Calculated properties

## AlSb(111)B (F4̄3m) covered by B(101̄1) (R3̄m)
r2SCAN+rVV10 with HSE06 band edges results
band offset VBM(B) − VBM(AlSb): -0.0631 eV
band offset CBM(B) − CBM(AlSb): 0.435 eV

## K(100) (Im3̄m)/LiBr(100) (Fm3̄m) interface
r2SCAN+rVV10 with HSE06 band edges results
remark: this method failed a lab check: a barrier's change between two metals on one substrate
n-type SBH: 0.823 eV
p-type SBH: 5.31 eV

## SnO/SnS₂ bilayer
HSE06 with r2SCAN's spin-orbit shift results
calculated E_g(SnS₂): 2.46 eV
calculated E_g(SnO): 3.96 eV

## Ag₂SiO₃(001) (P2₁2₁2₁) on a Ca₄P₂O(001) (I4/mmm) substrate
r2SCAN+rVV10 results
interfacial work of separation: 1.94 J/m2
minimum distance across the interface d_min: 2.15 Å
interface dipole (ID): 0.900 eV

## YSi(001) (Cmcm)/K₂Pt(110) (Fm3̄m) interface
r2SCAN+rVV10 with HSE06 band edges results
remark: this method failed a lab check: a barrier's change between two metals on one substrate
n-type SBH: 0.349 eV
p-type SBH: 1.48 eV

## monolayer ZrS2 on Mo(111)
r2SCAN+rVV10 results
remark: the sheet didn't stay whole
rigid work of separation: 2.46 J/m2
interlayer spacing at the contact: 1.63 Å
contact work function: 4.03 eV
ΔE_vac on adding the sheet: 1.19 eV

## La₂O₃(0001) (P3̄m1) covered by GaSe(0001) (P6̄m2)
r2SCAN+rVV10 with HSE06 band edges results
band offset VBM(GaSe) − VBM(La₂O₃): 0.697 eV
band offset CBM(GaSe) − CBM(La₂O₃): -2.80 eV

## amorphous La0.8Zr0.2O1.6 on GaN
r2SCAN with hybrid band edges results
remark: a learned potential made the glass; this method failed a lab check: barrier for electrons
band offset CBM(La₀.₈Zr₀.₂O₁.₆) − CBM(GaN): 1.88 eV

## Cu(111) on V2O5(001) (shcherbinaite structure)
r2SCAN+rVV10 results
metal–substrate distance: 1.35 Å

## Cmce BaSiN2(010) on P43212 SiO2(100), fit 2
r2SCAN+rVV10 with HSE06 band edges results
band offset VBM(BaSiN₂) − VBM(SiO₂): 4.06 eV
band offset CBM(BaSiN₂) − CBM(SiO₂): 0.602 eV

## ZnPdF₆(011̄2) (R3̄) on an Al₂O₃(011̄2) (R3̄c) substrate
r2SCAN+rVV10 results
interfacial work of separation: 1.27 J/m2
minimum distance across the interface d_min: 1.81 Å
interface dipole (ID): 2.30 eV

## P2/c ScTaO4(010) on I-42d CuInSe2(101)
r2SCAN+rVV10 with HSE06 band edges results
band offset VBM(ScTaO₄) − VBM(CuInSe₂): -2.74 eV
band offset CBM(ScTaO₄) − CBM(CuInSe₂): 2.31 eV